Within DFT-r2SCAN, a H_i center in tetragonal tantalum (Ta) (P42/mnm, no. 136) (a further low-energy defect structure, 4 Ta adjacent to the H atom, which lies 1.87 Å from the closest ideal Ta site) is found to have a H LVM energy (lowest of 3 modes, fixed host) of 146 meV, an energy quantum of the second-highest of the three localised hydrogen vibrations with the host held fixed of 155 meV and a highest H vibrational frequency ħω in the rigid-lattice approximation of 170 meV. A Ga atom (bonded to 5 O; 3.92 Å from the defect) at an O vacancy holding two H (charge 0; as two H on metals; the missing O was bonded to 2 In and 1 Ga; nearest metals Ga at 1.9 Å, Ga at 2.7 Å, In at 2.9 Å, Ga at 3.2 Å and In at 3.3 Å) in amorphous In-Ga oxide (In:Ga = 1:2) was studied in HSE06 on r2SCAN geometries (remark: such values missed their lab check; a learned potential made the glass), where its quadrupole interaction constant C_Q of the ⁷¹Ga nucleus equals 16.1 MHz.